DFT results

Cu2ZnGeSTe3 in Cm, ε_biax = +2.4% in the (001) plane; EV93; N(E) within ~0.2 eV of E_F: 0.040 states/eV per atom
Mg2ZrSnN4 in P2/m; MS-PBEl; directional harmonic mean hole mass ⟨1/m_h*⟩⁻¹: 0.756 m_0
NiB4 in R-3m, +1.6% biaxial strain in the (0001) plane; PBEsol+DMFT; computed E_gap: 0.00 eV
Y2CoNi4Si3 in P-4m2, uniaxially strained by +1% along [100]; TPSS; computed E_gap: 0.00 eV
Sc2MnCuSi4 in Amm2, ε_biax = -1.2% in the (001) plane; CHGNet 0.3.0 (machine-learned potential); mean atomic volume: 14.4 Å³ per atom
HfPdAuAl in F-43m; LDA; mean atomic volume: 16.4 Å³ per atom
Pb3Si3N8 in P-6, using the Ge3Si3N8 cell parameters; r²SCAN0; computed E_gap: 2.24 eV
RuGaCl6 in R-3, ε_biax = -1.5% in the (0001) plane; r²SCAN; highest spin moment of any atom: 0.749 μB; ΔE vs. the undeformed cell: 2.215 meV per atom; average in-plane normal stress (+ tensile, − compressive): -1.174 GPa